Simulation summary

r²SCAN+rVV10 run on surface-hydroxylated m-HfO₂(1̄11) (2.3 OH_t and 2.3 OH_br per nm²), surface O atom (bonded to Hf, and to Ti of the adsorbate; accepting an H bond from O; 0.1 Å above the adsorbate-free surface's top heavy atom) beside the adsorbed product of the step O-H* + TiCl4 → O-TiCl3* + HCl, surface coverage 0.76 nm⁻² (remark: the product may have lower forms) finished: interatomic distance between bonded O and Hf atoms = 2.12 Å, d(O–Ti_ads) = 1.73 Å, H···A hydrogen-bond length (accepted from O) = 2.00 Å
scalar-relativistic r²SCAN run on an isolated pair of neutral Cr and Hg atoms, lowest electronic state found, positive if the Hg end is positive finished: μ(R = 0.7 Å) = -2.65 D, μ(R = 0.8 Å) = -2.35 D, μ(R = 0.9 Å) = -2.34 D, μ(R = 1 Å) = -2.55 D, μ(R = 1.1 Å) = -2.96 D, μ(R = 1.2 Å) = -0.82 D
r²SCAN+rVV10 run on HfF4(100), reaction HfI2* + F* + SiI4(g) → HfI3* + SiFI3(g) at a top Hf atom (originally bonded to 6 F), 1.52 nm² cell (remark: not checked against measurements; a state may be metastable) finished: reaction energy of the ligand uptake step = 0.43 eV
RPBE//rev-vdW-DF2 run on AlFI adsorbed on Al/Ni-terminated NiAl(110) (remark: the same calculation in rev-vdW-DF2 missed its lab check) finished: reaction energy to form it from solid aluminum and gaseous HF, HI and H₂ = -3.04 eV
r²SCAN+rVV10 on rev-vdW-DF2 geometries run on bare Ru(0001), ordered monolayer of the phosphonic acid C4H11O3P (R-PO(OH)2 → RPO3* + H2, R = butyl), 3.17 molecules per nm², 1 per cell (remark: this kind of calculation missed its lab check; such changes were mostly too negative) finished: work-function modification Δϕ due to the coating = -0.81 eV
B2GP-PLYP-D3(BJ)//ωB97X-D3(BJ) run on the gas-phase dissociative electron attachment e⁻ + AlH3(NMe3) → AlH2(NMe3) + H⁻ (remark: not checked against measurements) finished: minimum energy thermochemically required for the reaction at 0 K = 3.19 eV
r²SCAN+rVV10 on rev-vdW-DF2 geometries run on adsorbate-free W(110) surface, ordered monolayer of the phosphonic acid C6H7O3P (R-PO(OH)2 → RPO3H* + ½ H2, R = phenyl) (remark: not checked against measurements; a small difference, which magnifies errors) finished: grafting energy per additional molecule between grafting densities of 3.54 and 4.04 nm⁻² (negative = favourable) = -3.6 eV, grafting energy per additional molecule between grafting densities of 4.04 and 4.72 nm⁻² (negative = favourable) = -4.6 eV
harmonic transition-state theory on r²SCAN+rVV10//rev-vdW-DF2 run on the reaction CHCH2CCCHCHC* → CHCHCCCHCHC* + H* on Ir(211) (remark: the same calculation in rev-vdW-DF2 missed its lab check on barriers) finished: log₁₀ of the forward rate constant kf (s⁻¹) at 200 °C = 6.1, log₁₀ of the forward rate constant kf (s⁻¹) at 300 °C = 7.5, log₁₀ of the forward rate constant kf (s⁻¹) at 400 °C = 8.5, lg(k_rev/s⁻¹) at 300 °C, site-normalised, unit coverages = 2.5
DFT (r2SCAN) run on amorphous InGaZnO4 (cooled at 3 K/ps), O atom (bonded to 1 In and 2 Ga; 2.55 Å from the defect) at an O vacancy holding one H (charge -1; as H on metal; the missing O was bonded to 2 In and 1 Zn; nearest metals Zn at 1.4 Å, Ga at 1.5 Å, In at 2.4 Å, Zn at 2.9 Å and Zn at 3.5 Å) (remark: not checked against measurements; a learned potential made the glass; metals trap two of the electrons, and in HSE06 such forms are almost never as stable as charge +1; without the cell's charged background, about 0.2 eV higher per unit of positive charge; with the core hole its sign may differ) finished: initial-state chemical shift of the O 1s binding energy from its mean in the defect-free film = -0.18 eV, O 1s binding energy shift without final-state effects, relative to the same atom in the absence of the defect = 0.09 eV
harmonic transition-state theory on RPBE//rev-vdW-DF2 run on SiI₃* → SiI₂* + I* on the Si-terminated CoSi₂(111) surface finished: log₁₀ of the forward rate constant kf (s⁻¹) at 200 °C = 11.3, log₁₀ of the forward rate constant kf (s⁻¹) at 300 °C = 11.4, log₁₀ of the forward rate constant kf (s⁻¹) at 400 °C = 11.6, lg(k_rev/s⁻¹) at 300 °C, site-normalised, unit coverages = 7.8
harmonic transition-state theory on r²SCAN+rVV10//rev-vdW-DF2 run on elementary step CH₃C(O)CC(CH₃)O* + O* → CH₃C(O)CC(CH₂)O* + OH* on Mo(110) (remark: the same calculation in rev-vdW-DF2 missed its lab check on barriers) finished: base-10 logarithm of the per-site forward rate constant in s⁻¹ at 200 °C and unit coverages = -0.6, base-10 logarithm of the per-site forward rate constant in s⁻¹ at 300 °C and unit coverages = 1.6, base-10 logarithm of the per-site forward rate constant in s⁻¹ at 400 °C and unit coverages = 3.1, lg(k_rev/s⁻¹) at 300 °C, site-normalised, unit coverages = 9.5
HSE06 on r²SCAN geometries run on non-crystalline In–Ga–Zn oxide with [In]:[Ga]:[Zn] = 3:1:2, O atom (bonded to 3 In and 1 Zn; 2.86 Å from the defect) at interstitial H (charge -1; as H on metal; nearest metals In at 1.8 Å, Ga at 2.2 Å, Zn at 2.3 Å, In at 3.1 Å and In at 3.3 Å) (remark: such values missed their lab check; a learned potential made the glass; usually not the lowest form at this charge) finished: nuclear quadrupole coupling constant C_Q of ¹⁷O = 2.52 MHz
DFT (r2SCAN) run on O vacancy holding one H in amorphous In-Ga-Sn-Zn oxide (In:Ga:Sn:Zn = 2:1:1:2), charge +1, with H bonded to Zn at 1.74 Å, Ga at 1.80 Å, In at 2.11 Å, and 2.73 Å from the nearest O (remark: a learned potential made the glass; this method's wavenumbers just missed their lab check) finished: highest harmonic wavenumber of H = 1253 cm⁻¹, Bader net charge on hydrogen = -0.49 e
ωB97M-V/SMD//B3LYP-D4 run on first transition state of Ge-Si bond breaking in the wet etching of SiGe by aqueous HF₂⁻ (cluster model Ge(OH)₂F-SiH₃), 3 further explicit waters, etchant at 1 mol/L, associative path; at this point: Ge-F forms and H transfer finished: Ge-Si WBO (bond to leaving group) = 0.90, q_IAO(central Ge) = 1.38 e, IAO charge on the leaving Si = 0.42 e, Wiberg index of the developing Ge···F bond = 0.05
rev-vdW-DF2//r²SCAN+rVV10 run on Si0.5Ge0.5(100), with OH on each dimer's Si and H on its Ge, on alternate sides of the row, after replacing 2.4 OH per nm² by F, 1.23 nm² cell (remark: one random arrangement of the alloy; r2SCAN+rVV10 missed its lab check on level shifts) finished: E_vac(modified) − E_vac(unmodified), each relative to the potential deep in the slab = 0.67 eV
optB88-vdW//r²SCAN+rVV10 run on Cu(111) (clean surface), H2 adsorbed on a full inhibitor layer of methanesulfonic acid (bound by MeSO3H → CH3SO3* + ½ H2; 5.4 per nm²), 1.48 nm² of surface per supercell (remark: r2SCAN+rVV10 missed its lab check on layers' densities and losses) finished: molecular ΔE_ads (negative for binding) = 0.14 eV